Calculated properties

DFT-r2SCAN predicts that the recoil ejection of Hf from the surface of initially bare amorphous HfO2, then modified (added HCl: 2.5 per nm²) (kick along the outward normal to the Hf atom, which has 5 Hf-O and 2 Hf-Cl bonds to the surface and lies 1.56 Å below the highest atom, 1.19 nm² cell at 0 K) (remark: a learned potential made the glass) has a mean hafnium-oxygen bond length to the surface before the kick of 2.10 angstrom, a mean hafnium-chlorine bond length to the surface before the kick of 2.96 angstrom, a pre-recoil Bader charge Q_B of the Hf that receives the kick of 2.57 e, a pre-recoil average Bader net charge of the chlorine atoms bonded to it of -0.69 e and a pre-recoil average Bader net charge of the oxygen atoms bonded to it of -1.30 e.